According to r²SCAN+rVV10, a Cu(110)/Ge₂As₂Te₅(0001) stack (remark: this method failed a lab check: work of separation) has a work per unit area to separate the interface into two free surfaces of 1.42 J m-2.